Sr3RhIn3Sn2 (P31m), neutral tin-site vacancy (V(Sn)), 27-atom supercell, elemental reference states by HSE06 hybrid DFT (remark: doubtful: it includes the strain energy of another functional's geometry) -> formation energy 0.89 eV
Zr3Nb2Sn3 (P63/mcm), neutral tin-site vacancy (V(Sn)), 32-atom supercell, elemental reference states by r2SCAN meta-GGA -> formation energy 3.76 eV